Calculated properties

the gas-phase reaction MoBr4 → MoBr3 + Br
functional: PBE0-D3(BJ)
Mo-Br bond length to the leaving ligand in the reactant: 2.370 Å
cumulative Wiberg-Mayer bond order of the leaving ligand to the remaining fragment: 1.05
reciprocal of the compliance constant of the bond that breaks: 237 N/m
QTAIM charge of the leaving ligand in the reactant: -0.40 e
unrelaxed electronic dissociation energy: 319 kJ mol⁻¹

gas-phase reaction MoOBr3 → MoOBr2 + Br
functional: PBE0-D3(BJ)
Mo-Br bond length to the leaving ligand in the reactant: 2.392 Å
cumulative Wiberg-Mayer bond order of the leaving ligand to the remaining fragment: 0.94
reciprocal of the compliance constant of the bond that breaks: 227 N/m
QTAIM charge of the leaving ligand in the reactant: -0.43 e
unrelaxed electronic dissociation energy: 344 kJ mol⁻¹